When sillenite-type Bi₁₂GaO₂₀ is calculated with r²SCAN, the crystal density is 9.27 g cm⁻³, the formation energy with respect to competing phases is 23 meV atom⁻¹, the E_coh per atom is 3.95 eV atom⁻¹ and the density of states at the Fermi level is 0.38 per eV per atom.

We ran r2SCAN+rVV10 on AgNb₂Te₄ in Pm and found that its crystal density is 7.37 g cm⁻³, its formation energy with respect to competing phases is 21 meV atom⁻¹, its E_coh per atom is 4.27 eV atom⁻¹ and its density of states at the Fermi level is 0.43 per eV per atom.

Experiment gives TlSbTe2 (R-3m) a density of 7.26 g/cm³. We ran r²SCAN on TlSbTe₂ (thallium antimony ditelluride) in R-3m and found that its crystal density is 7.05 g cm⁻³, its formation energy with respect to competing phases is -22 meV atom⁻¹ and its E_coh per atom is 2.54 eV atom⁻¹.

When Zr2Al3 (Fdd2) is measured, the density is 4.7 g/cm³ (X-ray density). When Zr2Al3 in Cmmm is calculated with r²SCAN, the crystal density is 4.73 g cm⁻³, the E_coh per atom is 4.94 eV atom⁻¹ and the density of states at the Fermi level is 0.505 per eV per atom.

Experiment gives Tl4PbSe3 (tetragonal, P4/ncc) a density of 9.067 g/cm³ (calculated from lattice parameters, X-ray). When Tl4PbSe3 in I4/mcm is calculated with r2SCAN+rVV10, the crystal density is 9.27 g cm⁻³, the formation energy with respect to competing phases is 8 meV atom⁻¹ and the E_coh per atom is 3.06 eV atom⁻¹.

We ran r²SCAN on CaW₅B₁₈ in P3m1 and found that its crystal density is 8.29 g cm⁻³, its formation energy with respect to competing phases is 230 meV atom⁻¹, its E_coh per atom is 6.54 eV atom⁻¹ and its density of states at the Fermi level is 0.19 per eV per atom.

When Rb₂TiO(P₂O₇) in Pnma is calculated with r²SCAN, the crystal density is 3.07 g cm⁻³, the formation energy with respect to competing phases is 33 meV atom⁻¹ and the E_coh per atom is 5.40 eV atom⁻¹.

When Ag4CdZn7In4Te16 in I-4 is calculated with HSEsol, the crystal density is 5.93 g cm⁻³.

When Mn₂NbS₆ in C2/m is calculated with r²SCAN, the crystal density is 3.68 g cm⁻³, the formation energy with respect to competing phases is 71 meV atom⁻¹, the E_coh per atom is 4.26 eV atom⁻¹ and the density of states at the Fermi level is 0.35 per eV per atom.

We ran r2SCAN+D4 on YSbSe₃ in Pnma and found that its crystal density is 5.69 g cm⁻³ and its formation energy with respect to competing phases is 60 meV atom⁻¹.

When Zr₂Mn₃Os in P6₃/mmc is calculated with r²SCAN, the crystal density is 9.24 g cm⁻³, the formation energy with respect to competing phases is -21 meV atom⁻¹, the E_coh per atom is 5.18 eV atom⁻¹ and the density of states at the Fermi level is 0.83 per eV per atom.

When Ba₄SbCl₅ in Pmn2₁ is calculated with r²SCAN, the crystal density is 4.16 g cm⁻³, the formation energy with respect to competing phases is 73 meV atom⁻¹ and the E_coh per atom is 4.20 eV atom⁻¹.

We ran r2SCAN+rVV10 on ZnBeSe2 in I-42d and found that its crystal density is 4.93 g cm⁻³, its formation energy with respect to competing phases is 9 meV atom⁻¹ and its E_coh per atom is 3.62 eV atom⁻¹.

We ran r2SCAN+rVV10 on Mg₂CdSe₃ in C2/c and found that its crystal density is 5.20 g cm⁻³, its formation energy with respect to competing phases is 35 meV atom⁻¹ and its E_coh per atom is 3.37 eV atom⁻¹.

We ran r2SCAN+rVV10 on ordered In₀.₈₇₅Al₀.₁₂₅Sb in F-43m and found that its crystal density is 5.52 g cm⁻³, its formation energy with respect to competing phases is 5 meV atom⁻¹ and its E_coh per atom is 2.99 eV atom⁻¹.

When BaSrMgWO6 in F-43m is calculated with r²SCAN, the crystal density is 6.83 g cm⁻³, the formation energy with respect to competing phases is 10 meV atom⁻¹ and the E_coh per atom is 6.05 eV atom⁻¹.